DFT results

[r2SCAN] Cl on O's site in amorphous InGaZnO4, at an O site originally bonded to Ga at 1.82 Å, In at 2.10 Å, In at 2.11 Å (remark: a learned potential made the glass; not checked against measurements; one site in one model): Fermi level, counted upwards from the conduction band minimum, at which the ion takes two electrons and parts into a neutral O vacancy and a distant ion (charge +1) = 0.95 eV